LaPtGe (space group P6₃/mmc, #194) | TM (remark: doubtful: it includes the strain energy of another functional's geometry) | formation energy: -1.04 eV per atom
UPt₂Ge₂ (space group P4/nmm, #129) | hybrid DFT (HSE06) (remark: doubtful: it includes the strain energy of another functional's geometry) | formation energy: -0.94 eV per atom
Mg₂Sc₂Cu (space group I4/mmm, #139) | PET-OMat-S (machine-learned potential) | formation energy: -0.12 eV per atom
Y₃SnN (space group Pm3̄m, #221) | hybrid DFT (HSE06) (remark: doubtful) | formation energy: -1.19 eV per atom
Y₄AuAl₃ (space group Pmm2, #25) | DFT (PBEsol) | formation energy: -0.53 eV per atom
Cs₂RbSbF₆ (space group I4/m, #87) | DFT (PBEsol) | formation energy: -2.62 eV per atom
Cu₂TiO₄ (space group Fd3̄m, #227) | optB88-vdW (remark: doubtful: it includes the strain energy of another functional's geometry) | formation energy: -1.74 eV per atom
Lu₂Co₂O₃Se₂ (space group I4/mmm, #139) | DFT (r2SCAN) (remark: not the ground state; doubtful) | formation energy: -2.11 eV per atom
CuZnHgBSe₄ (space group I4̄, #82) | mBEEF (remark: doubtful: it includes the strain energy of another functional's geometry) | formation energy: -0.29 eV per atom
MgZn₂O₃ (space group I4̄m2, #119) | AM05 (remark: doubtful: it includes the strain energy of another functional's geometry) | formation energy: -1.76 eV per atom
WCo₅ (space group P6̄2m, #189) | DFT (PBEsol) | formation energy: -0.01 eV per atom
orthorhombic aluminum tungstate | DFT (r2SCAN) | formation energy: -2.60 eV per atom
carbon disulphide (space group Pnma, #62) | BEEF-vdW | formation energy: 0.08 eV per atom
Sr₃RhC₃P₂N (space group Pm, #6) | SevenNet-l3i5 (machine-learned potential) | formation energy: -0.36 eV per atom
Zn2SnSiBi4 (space group I-4) | hybrid DFT (HSE06) (remark: doubtful: it includes the strain energy of another functional's geometry) | formation energy: 0.11 eV per atom
PtCo₅ (space group P6̄2m, #189) | DFT (PBEsol) | formation energy: -0.04 eV per atom
CsKReBr₆ (space group F4̄3m, #216) | DFT (r2SCAN) (remark: not the ground state) | formation energy: -1.35 eV per atom
CsNa₂P (space group R3m, #160) | SevenNet-0 (machine-learned potential) | formation energy: -0.27 eV per atom
carbon diselenide (space group R3̄c, #167) | rev-vdW-DF2 | formation energy: 0.74 eV per atom
ScBiO3 (space group P-3m1) | DFT (r2SCAN) | formation energy: -2.40 eV per atom
HfTiW2Si4 (space group Pmmm) | r2SCAN+SOC | formation energy: -0.13 eV per atom
CdAg₂C₂O₆ (space group P3̄, #147) | rev-vdW-DF2 | formation energy: -1.05 eV per atom
MnGeSe4 (space group P2/m), spins ferromagnetic | r2SCAN+rVV10 (remark: doubtful: it includes the strain energy of another functional's geometry) | formation energy: -0.42 eV per atom
NiAg2Cu2Ir2 (space group P1), P1 order with 46% unlike pairs | r2SCAN+rVV10 (remark: doubtful: it includes the strain energy of another functional's geometry) | formation energy: 0.26 eV per atom
ZnAuAg₃ (space group P1, #1) | N12 (remark: doubtful: it includes the strain energy of another functional's geometry) | formation energy: -0.06 eV per atom
NiPt₂ (space group Cmmm, #65) | AM05 (remark: doubtful: it includes the strain energy of another functional's geometry) | formation energy: -0.03 eV per atom
Cd₃ZnS₃Se (space group P4/mmm, #123) | DFT (LDA) | formation energy: -0.58 eV per atom
Cd₂Al₃ (space group P3̄m1, #164) | DFT (r2SCAN) | formation energy: 0.33 eV per atom
SrSnO3 (space group P4/mbm) | DFT (r2SCAN) | formation energy: -2.50 eV per atom
Au₅Li (space group P6̄2m, #189) | TM | formation energy: -0.16 eV per atom
Mg₂CdZn₂S₅ (space group I4̄m2, #119) | DFT (r2SCAN) | formation energy: -1.20 eV per atom
Cs₃NbO₄ (space group Imm2, #44) | hybrid DFT (HSE06) | formation energy: -2.24 eV per atom